First-principles data

r2SCAN+rVV10 gives hexagonal Sb2 Sn1 (P6/mmm) a formation energy of 0.15 eV/atom.